{"compound": "RaSnO3", "space_group": "Pm-3m", "system": "O vacancy", "method": "a hydrogen-like model (on r2SCAN+rVV10's band mass)", "remark": "a hydrogen-like estimate", "depth of the defect donor level from the conduction band edge (HSE06 hybrid functional) [eV]": 0.01, "distance of the deepest anion-vacancy transition level from the closest band edge in HSE06 [eV]": 0.04}
{"compound": "Li9Pt2Ir8Te20", "space_group": "P-3m1", "method": "r2SCAN+rVV10", "atomic volume [A^3/atom]": 22}
{"compound": "Ba6Sr3In2As6Te3", "space_group": "Aem2", "system": "neutral Te monovacancy (V_Te), tellurium-rich environment", "method": "r2SCAN+rVV10", "defect formation enthalpy ΔH_f [eV]": 4.2}
{"compound": "LiAg3Mg4Zn4Al4O16", "space_group": "P1", "method": "derived from HSE06, and from the study of doping limits (r2SCAN, against HSE06's band edges)", "width of the Fermi-level window between the doping limits [eV]": 0.55}
{"compound": "CeThO4", "space_group": "Cmmm", "method": "HSE06", "net magnetic moment μ [μ_B/atom]": 0.0}
{"compound": "Eu2B2O5", "space_group": "P-1", "method": "r2SCAN", "remark": "the magnetic order is undecided", "net magnetic moment μ [μ_B/atom]": 1.6}
{"compound": "Cu2ZnSiSe4", "space_group": "Pmn21", "method": "r2SCAN", "net magnetic moment μ [μ_B/atom]": 0.0}
{"compound": "Zn2GaPN4", "space_group": "Pm", "system": "(010) surface", "method": "r2SCAN", "specific surface energy [J m⁻²]": 2.2}